r²SCAN gives La2Ir2Ge (#15) a N(EF) with SOC of 0.54 per eV per atom.

r²SCAN+rVV10 gives BaHfAs2 (#166) a N(EF) with SOC of 0.13 per eV per atom.

r²SCAN gives PuPdPb (#194) a N(EF) with SOC of 0.74 per eV per atom.

r²SCAN predicts that CeAu2In4 (Pnma) has a N(EF) with SOC of 0.35 per eV per atom.

r²SCAN predicts that Ti3BiN (#63) has a N(EF) with SOC of 0.72 per eV per atom.

r²SCAN gives NiRuIr2 (#123) a N(EF) with SOC of 1.19 per eV per atom and a cohesive energy with SOC of 5.87 eV/atom.

r²SCAN gives Cu2CoSn3S8 (#166) a N(EF) with SOC of 0.24 per eV per atom.

r²SCAN+rVV10 gives Cu2OsCl6 (#148) a N(EF) with SOC of 0.17 per eV per atom and a cohesive energy with SOC of 3.37 eV/atom.

r²SCAN predicts that CaLaPdAu (#216) has a N(EF) with SOC of 0.58 per eV per atom.

r²SCAN predicts that MgAgAuZn2 (#63) has a N(EF) with SOC of 0.29 per eV per atom.

r²SCAN predicts that HfZrRhPd (F-43m) has a N(EF) with SOC of 0.83 per eV per atom.

r²SCAN gives HfRh5Si (P4/mmm) a N(EF) with SOC of 0.65 per eV per atom and a cohesive energy with SOC of 5.98 eV/atom.